Within ωB97M-V/SMD//B3LYP-D4 with no outer waters, aqueous [Ce(OH)3(H2O)3] (distorted octahedral, doublet) is found to have a lowest Wiberg bond order from Ce to hydroxide of 0.73, a highest Wiberg bond order from Ce to hydroxide of 0.82 and a Wiberg bond order from Ce to water of 0.23.
Within ωB97M-V/SMD//B3LYP-D4 with no outer waters, [Ce(OH)3(H2O)4]⁺ dissolved in water (PBPY-7, singlet) is found to have a lowest Wiberg bond order from Ce to hydroxide of 1.05, a highest Wiberg bond order from Ce to hydroxide of 1.10, a lowest Wiberg bond order from Ce to water of 0.29 and a highest Wiberg bond order from Ce to water of 0.31.